{"formula": "gas-phase reaction AlBr3(NMe3) → AlBr3 + NMe3", "xc": "a collision-limit estimate on ωB97M-V//PBE0-D3(BJ)", "remark": "not checked against measurements", "log₁₀ of the upper-bound high-pressure-limit rate coefficient in s⁻¹ at 200 °C": -0.6, "log₁₀ of the upper-bound high-pressure-limit rate coefficient in s⁻¹ at 300 °C": 2.8, "log₁₀ of the upper-bound high-pressure-limit rate coefficient in s⁻¹ at 400 °C": 5.2}
{"formula": "CuAl2 (copper dialuminide)", "sg": "I4/mcm, No. 140", "case": "suspended (110)-oriented film, 0.99 nm in thickness,, [001] transport at 300 K, 9-atomic-layer slab with two Al-terminated surfaces, each cleaved 1.35 Å above the underlying Al layer, top side carrying an ordered N adlayer of 4.9 × 10¹⁴ atoms/cm²", "xc": "PBEsol on rescaled r2SCAN geometries", "remark": "not checked against measurements", "ballistic conductance per unit width at E − EF = -0.2 eV [G₀/nm]": 6.08, "ballistic conductance per unit width at E − EF = -0.1 eV [G₀/nm]": 7.06, "ballistic conductance per unit width at E − EF = +0.1 eV [G₀/nm]": 7.01, "ballistic conductance per unit width at E − EF = +0.2 eV [G₀/nm]": 7.36}
{"formula": "CpH adsorbed on Si-terminated Mo3Si(110)", "xc": "rev-vdW-DF2", "remark": "this method missed its lab check on binding energies", "ΔG of adsorption at 200 °C and a pressure of 10 Pa, harmonic adsorbate model [eV]": 0.07, "ΔG of adsorption at 300 °C and a pressure of 10 Pa, harmonic adsorbate model [eV]": 0.36, "ΔG of adsorption at 400 °C and a pressure of 10 Pa, harmonic adsorbate model [eV]": 0.65}
{"formula": "amorphous InGaZnO4 quenched at 270 K/ps", "case": "H atom (of a hydroxyl; nearest O at 0.965 and 2.63 Å; its O has Zn at 2.03 Å (which has 4 O), Zn at 2.07 Å (4 O), In at 2.33 Å (6 O)) at interstitial H (charge +1; as a hydroxyl; nearest metals Zn at 2.6 Å, Zn at 2.6 Å, Zn at 2.7 Å, In at 2.9 Å and Ga at 3.1 Å)", "xc": "r²SCAN", "remark": "such values missed their lab check, which had only other elements; a learned potential made the glass", "C_Q(²H) [MHz]": 0.306, "quadrupolar asymmetry parameter ηQ": 0.04}